Calculated properties

transition state of the gas-phase abstraction Rh(MeCp)(chd) + NH2 → Rh(cyclo[CH2CHCHCHCHCH])(MeCp) + NH3, doublet path; chd: 1,3-cyclohexadiene; ωB97X-D3(BJ); C-H distance (breaking bond) 1.32 Å; order of the breaking carbon-hydrogen bond from Mayer analysis 0.58; length of the developing nitrogen–hydrogen bond 1.40 Å; BO_Mayer(N–H) of the forming bond 0.37
pre-reactive complex of the abstraction Nb(CH3O)5 + O → Nb(CH3O)4(HCHO) + OH in the gas phase, triplet multiplicity; ωB97X-D3(BJ); C-H bond length (bond that breaks during the reaction) 1.10 Å; MBO(C–H) for the bond broken during the reaction 0.97; oxygen–hydrogen distance for the bond that the reaction forms 2.71 Å; Mayer bond order for the oxygen–hydrogen bond established in the course of the reaction 0.00
reactant complex of the gas-phase abstraction Cu(acac)2 + NH2 → Cu(CH3C(O)CHC(CH2)O)(acac) + NH3, triplet; acac: acetylacetonate; ωB97X-D3(BJ); C-H bond length (bond that breaks during the reaction) 1.10 Å; MBO(C–H) for the bond broken during the reaction 0.95; nitrogen–hydrogen distance for the bond that the reaction forms 3.00 Å; Mayer bond order for the nitrogen–hydrogen bond established in the course of the reaction 0.00
post-abstraction complex for Si(OCH3)4 + F → Si(OCH2)(OCH3)3 + HF (gas phase), spin doublet; ωB97X-D3(BJ); C-H bond length (bond that breaks during the reaction) 4.17 Å; MBO(C–H) for the bond broken during the reaction 0.00; fluorine–hydrogen distance for the bond that the reaction forms 0.95 Å; Mayer bond order for the fluorine–hydrogen bond established in the course of the reaction 0.92
the gas-phase abstraction Cu(hfac)(vtms) + OH → Cu(Si(CH2)(CH3)2(CHCH2))(hfac) + H2O, hfac: hexafluoroacetylacetonate, vtms: vinyltrimethylsilane, SiC5H12; ωB97X-D3(BJ); C–H bond distance (reacting bond, first reactant) 1.10 Å; C–H Mayer bond order in the first reactant (reacting bond) 0.92; Hirshfeld charge of Cu in the first reactant 0.46 e; Hirshfeld atomic charge of the carbon at the reaction centre in the first reactant -0.23 e